Computed values

formula, space group, method, result
HfTa2P, Cmcm, r²SCAN, C11 313 GPa; C12 131 GPa; C13 142 GPa; C22 317 GPa; C23 133 GPa; C33 340 GPa
Mn3Pt5, Cmmm, r²SCAN, C11 284 GPa; C12 168 GPa; C13 154 GPa; C22 287 GPa; C23 154 GPa; C33 276 GPa
Sc2Ir3In, P-3m1, r²SCAN, C11 321 GPa; C12 128 GPa; C13 118 GPa; C33 329 GPa; C44 86.6 GPa; C14 16.5 GPa
VIr3Ga2, P4/mmm, r²SCAN, C11 450 GPa; C12 105 GPa; C13 216 GPa; C33 318 GPa; C44 119 GPa; C66 90.9 GPa
Na2BO2(OH), Pnma, r²SCAN, C11 149 GPa; C12 22.4 GPa; C13 26.4 GPa; C22 74.5 GPa; C23 24.3 GPa; C33 124 GPa
Pd3InP, P1, r²SCAN, C24 -1.5 GPa; C25 14.2 GPa; C26 -4.2 GPa; C34 11.1 GPa; C35 3.6 GPa; C36 7.2 GPa
Sr2Pd3CuGe4, P-4m2, r²SCAN, C11 142 GPa; C12 48.2 GPa; C13 77.0 GPa; C33 124 GPa; C44 36.5 GPa; C66 21.2 GPa
Ni3Sn4, R-3m, r²SCAN, C11 175 GPa; C12 91.1 GPa; C13 72.3 GPa; C33 184 GPa; C44 68.8 GPa; C14 -0.4 GPa
C23H34O3, P1, r²SCAN+rVV10, C45 -2.2 GPa; C46 -1.1 GPa; C56 0.0 GPa
KVO2(SeO4)·H2O, P21/c, r²SCAN, C11 71.1 GPa; C12 27.9 GPa; C13 23.5 GPa; C22 68.6 GPa; C23 17.6 GPa; C33 75.1 GPa
Y2RuIrIn, Imm2, r²SCAN, C44 25.0 GPa; C55 23.0 GPa; C66 49.0 GPa
Na2Mn3O7, P-1, r²SCAN+U, C11 110 GPa; C12 90.6 GPa; C13 37.3 GPa; C22 173 GPa; C23 61.3 GPa; C33 249 GPa
Sr10Bi4O3, I4/mmm, r²SCAN+rVV10, C11 76.5 GPa; C12 29.3 GPa; C13 30.2 GPa; C33 42.2 GPa; C44 25.5 GPa; C66 31.6 GPa
MgNiP2O7, P-1, r²SCAN+U, C44 52.3 GPa; C55 49.8 GPa; C66 60.7 GPa; C14 -0.6 GPa; C15 26.1 GPa; C16 7.4 GPa
Sc3Pd2Si4, C2/m, r²SCAN, C11 177 GPa; C12 122 GPa; C13 76.4 GPa; C22 201 GPa; C23 73.5 GPa; C33 225 GPa
Y3PS2, Immm, r²SCAN, C44 42.4 GPa; C55 96.2 GPa; C66 43.3 GPa
CuV4S8, F-43m, r²SCAN, C11 112 GPa; C12 61.1 GPa; C44 20.5 GPa
Y3InS6, Cmc21, r²SCAN, C11 136 GPa; C12 34.1 GPa; C13 41.4 GPa; C22 111 GPa; C23 35.1 GPa; C33 143 GPa
PtCuZn3, C2/c, r²SCAN, C11 222 GPa; C12 118 GPa; C13 110 GPa; C22 226 GPa; C23 97.2 GPa; C33 244 GPa
Ni2PdSe6, C2/m, r²SCAN+rVV10, C11 66.7 GPa; C12 52.3 GPa; C13 51.3 GPa; C22 161 GPa; C23 45.3 GPa; C33 131 GPa
CrTiO4(SO4), P1, r²SCAN, C44 28.2 GPa; C55 26.5 GPa; C66 20.8 GPa; C14 -6.9 GPa; C15 0.6 GPa; C16 1.7 GPa
MgFeSi2O6, C2/c, r²SCAN+U, C44 68.9 GPa; C55 60.8 GPa; C66 34.6 GPa; C15 24.4 GPa; C25 5.8 GPa; C35 2.7 GPa
CaFeAuP, P4/nmm, r²SCAN, C11 151 GPa; C12 69.4 GPa; C13 44.5 GPa; C33 97.8 GPa; C44 19.0 GPa; C66 74.6 GPa
α-zinc orthosilicate, -, r²SCAN, C15 -0.6 GPa
Sr6BiO8, Fm-3m, r²SCAN, C11 161 GPa; C12 48.2 GPa; C44 47.7 GPa
Li(O2)4, R-3m, r²SCAN+rVV10, C11 39.6 GPa; C12 14.2 GPa; C13 10.5 GPa; C33 61.4 GPa; C44 12.4 GPa; C14 0.5 GPa
C8H8N2Br2, C2/m, r²SCAN+rVV10, C46 2.4 GPa
Y2ScTe3, Immm, r²SCAN+rVV10, C44 12.7 GPa; C55 75.9 GPa; C66 13.1 GPa
Ba2Pd2Ag, Immm, r²SCAN, C11 84.3 GPa; C12 44.6 GPa; C13 32.3 GPa; C22 70.2 GPa; C23 30.9 GPa; C33 76.6 GPa
α-LiNH2, I-4, r²SCAN, C11 50.1 GPa; C12 14.2 GPa; C13 19.7 GPa; C33 50.5 GPa; C44 14.6 GPa; C66 22.0 GPa
NiIr, C2/m, r²SCAN, C46 22.3 GPa
YTi2Ir3, P4/mmm, r²SCAN, C11 304 GPa; C12 111 GPa; C13 132 GPa; C33 375 GPa; C44 70.8 GPa; C66 82.9 GPa